Formula; Functional; Remark; Al-C separation at the saddle point for the dissociating bond [Å]; net Bader charge of the adsorbate at the transition state [e]; Zero-point energy contribution to the forward activation barrier [eV]
Al(CH3CH(CH2)CH3)2* → Al(CH3CH(CH2)CH3)* + CH3CH(CH2)CH3* on Al-terminated Ni2Al3(10-11); rev-vdW-DF2; the saddle has no imaginary mode on a rigid slab; 2.50; -0.59; 0.00